Simulation summary

tetragonal LiY4Se5 (I4/m, No. 87) by r²SCAN → interband contribution to ε2 at 3 eV 0.85, interband contribution to ε2 at 5 eV 7.2
tetragonal Hf2Ga3 (P4/m, No. 83) by r²SCAN → mean imaginary dielectric constant ε₂ due to interband transitions at wavelengths of 800 to 2500 nm 36
tetragonal La2Ni4CuSn3 (P-4m2, No. 115) by r²SCAN → interband contribution to ε2 at 0.5 eV 70, interband contribution to ε2 at 0.75 eV 31, interband contribution to ε2 at 1 eV 22, interband contribution to ε2 at 1.25 eV 19, interband contribution to ε2 at 1.5 eV 20, interband contribution to ε2 at 2 eV 13
monoclinic Tl2Au2P2Se6 (C2/m, No. 12) by r²SCAN+rVV10 → elastic tensor component C46 3.2 GPa
VBO4 (I-4) by r²SCAN → bulk modulus 20 GPa
tetragonal Ra2Cu2AmNbO8 (P4/mmm, No. 123) by r²SCAN+U → magnetization M 0.00 μB/atom
cubic BaMg3Ni (Pm-3m, No. 221) by r²SCAN → reflectivity (450 nm) 53 %, reflectivity (550 nm) 50 %, reflectivity (633 nm) 47 %, reflectivity (650 nm) 45 %
hexagonal Sc6CoSb2 (P-62m, No. 189) by r²SCAN → wavelength of the reflectance dip 460 nm, R_min at the reflectivity dip 39 %
monoclinic AuScSnTe3 (P21/m, No. 11) by r²SCAN+rVV10 → density of states effective mass for electrons 0.91 m_e, effective DOS Nc (T = 300 K) 2.2e+19 cm⁻³, energy separation to the next conduction band 0.44 eV, hole eff. mass 0.29 m_e, mdh* 1.2 m_e, valence band effective density of states Nv at room temperature 3.2e+19 cm⁻³
monoclinic SrCa4Ag2 (P21/m, No. 11) by r²SCAN → N_4d(EF) of Sr in states/(eV·Sr atom) 0.84, N_3d(EF) of Ca in states/(eV·Ca atom) 0.66, N_4d(EF) of Ag in states/(eV·Ag atom) 0.030
orthorhombic Ba(OCN)I (Pnma, No. 62) by r²SCAN → mean net atomic charge of Ba from Bader analysis 1.62 e, mean net atomic charge of C from Bader analysis 1.99 e, mean net atomic charge of O from Bader analysis -1.33 e, mean net atomic charge of N from Bader analysis -1.54 e, mean net atomic charge of I from Bader analysis -0.74 e
Y2Pd4ZnGa3 (P-4m2) by r²SCAN → calculated energy band gap 0.00 eV
orthorhombic Tm2FeC4 (Ibam, No. 72) by r²SCAN (remark: 4f moments left out) → slope of ln(magnetic moment) vs. ln(volume) 3.09, modulus of hydrostatic compression 161 GPa
CsK2PuBr6 (P21/c) by r²SCAN+U → fully spin-polarised energy range at the top of the valence band 1.09 eV, opposite-spin conduction band edge above the CBM 1.71 eV
monoclinic Zr2CuSi2 (C2/m, No. 12) by r²SCAN → number of 4d electrons per zirconium atom in filled states 3.2, zirconium 4d band centre (filled states only, Fermi level at zero) -2.18 eV, number of 3d electrons per copper atom in filled states 9.6, copper 3d band centre (filled states only, Fermi level at zero) -4.05 eV, number of 3p electrons per silicon atom in filled states 3.1, silicon 3p band centre (filled states only, Fermi level at zero) -3.51 eV
tetragonal Ba2HoCu3O6 (P4/mmm, No. 123) by r²SCAN shifted to the HSE06 gap → static refractive index n(0) 2.18, high-frequency dielectric constant 4.76, refractive index at a wavelength of 589 nm 2.30, long-wavelength Δn 0.327, birefringence at 589 nm 0.435, photon energy at which the direct absorption coefficient reaches 1 μm⁻¹ 3.06 eV